formula, case, method, remark, lowest-formation-energy charge state with the Fermi level at the valence band edge of 4H-SiC [e], stable charge state at the CBM of 4H-SiC [e]
an O dangling bond (backed by one Si) with added CH3 near the interface of SiO2 on the polar faces of 4H-SiC, "3.3 Å into the amorphous SiO2 from interface 1, the Si face, (0001), of 4H-SiC against SiO2", r²SCAN, one site in one model; shallow levels aren't counted; a lower structure may be missing, 2, 0.00